Within hybrid DFT (HSE06), neutral C on the N site (CN) in trigonal Hf3Zr3C4N2 (P-3m1, #164) (relative to the pure elements, supercell of 36 atoms) (remark: doubtful: it includes the strain energy of another functional's geometry) is found to have an E_f of 1.74 eV.
Within hybrid DFT (HSE06), a neutral O interstitial in Ba2ScTaO6 (Amm2) (30-atom cell, from the pure elements) (remark: doubtful: it includes the strain energy of another functional's geometry) is found to have an E_f of 1.08 eV.
A neutral O interstitial in Mg5Zn2In (Fmmm) (32-atom cell, from the pure elements) was studied in hybrid DFT (HSE06) (remark: doubtful: it includes the strain energy of another functional's geometry), where its E_f equals -4.11 eV.
A neutral missing Pb atom (VPb) (site 2 of 2) in rhombohedral Pb2TiSnO6 (R3, #146) (relative to the pure elements, supercell of 30 atoms) was studied in DFT (r2SCAN), where its E_f equals 4.73 eV.
A neutral B interstitial (B_i) in tetragonal ScTi2Pt9 (P4/mmm, #123) (relative to the pure elements, supercell of 24 atoms) was studied in PET-MAD-S 1.6 (machine-learned potential), where its E_f equals 0.70 eV.
A neutral C interstitial in Hf3Zr3Nb2N8 (C2/m) (48-atom cell, from the pure elements) was studied in hybrid DFT (HSE06) (remark: doubtful: it includes the strain energy of another functional's geometry), where its E_f equals 6.24 eV.
Neutral Ga on the In site (GaIn) (site 3 of 3) in monoclinic ordered In0.375Ga0.625As (Pm, #6) (relative to the pure elements, supercell of 32 atoms) was studied in DFT (r2SCAN), where its E_f equals -0.09 eV.
Neutral P on the Fe site (PFe) in tetragonal Ta4FeP (P4/mcc, #124) (relative to the pure elements, supercell of 24 atoms) was studied in DFT (PBEsol), where its E_f equals -2.32 eV.